formula	symmetry	theory	ΔHf [eV/atom]
Cs2SiCl5F	No. 107	r²SCAN+rVV10	-2.14